First-principles data

crystal	system	theory	remark	interatomic distance between bonded C and H atoms [Å]	shortest C–C bond [Å]	longest C–C bond length [Å]	interatomic distance between bonded C and Hf atoms [Å]	perpendicular height above the outermost heavy atom of the adsorbate-free substrate [Å]
α-quartz SiO2(0001) with 9.7 geminal silanols per nm²	C atom (in C11H25HfN3; bonded to H, 2 C and Hf; one of 5 alike) of reacted HfCp(NMe2)3 (turned into C11H25HfN3 (with H2 from the slab, on O)), coverage 0.70 per nm²	r2SCAN+rVV10	other products may be lower	1.08	1.41	1.42	2.50	4.0